Calculated properties

Crystal & Symmetry & System & Method & G_0W_0(r²SCAN) QP spectral weight Z at the Fermi energy & G0W0/r2SCAN relative band narrowing at E$_F$ [%] & Occupied quasiparticle bandwidth from one-shot GW on r2SCAN [eV] \\
\hline
Ba3NiIr2O9 & P63/mmc & start: r²SCAN & G0W0 from r2SCAN & 0.52 & 0.00 & 8.13 \\
Hg$_4$K$_3$F$_{12}$ & Pm & start: r²SCAN & G0W0 from r2SCAN & 0.483 & -6 & 6.64 \\
Bi$_2$La$_3$Te & Immm & start: r²SCAN & G0W0 from r2SCAN & 0.67 & -72 & 5.04 \\
Ru$_2$CaGe$_2$ & I4/mmm & start: r²SCAN & G0W0 from r2SCAN & 0.66 & 6 & 5.29 \\